## zinc-blende SiC, (V_Si + C_Si) complex, 3C polytype, charge -1, Cs symmetry, atom: the defect's C, with 4 C as neighbours
DFT-r2SCAN results
single-atom spring constant k_max along the stiffest direction with all other atoms clamped: 26.4 eV/Å²
second-largest eigenvalue of the single-atom Hessian (all other atoms frozen): 20.7 eV/Å²
smallest eigenvalue of the on-site force-constant matrix with all other atoms held fixed: 17.2 eV/Å²